crystal	functional	remark	log10 of the site-normalized forward rate constant in s⁻¹ at unit coverages, 200 °C	log10 of the site-normalized forward rate constant in s⁻¹ at unit coverages, 300 °C	log10 of the site-normalized forward rate constant in s⁻¹ at unit coverages, 400 °C	log10 of the site-normalized backward rate constant in s⁻¹ at unit coverages, 300 °C
reaction Co(Cp)* + H* → Co* + CpH* on Co(0001)	harmonic transition-state theory on optB88-vdW//rev-vdW-DF2	the same calculation in rev-vdW-DF2 missed its lab check on barriers; only an estimate, as no saddle converged	-2.4	0.1	1.9	8.1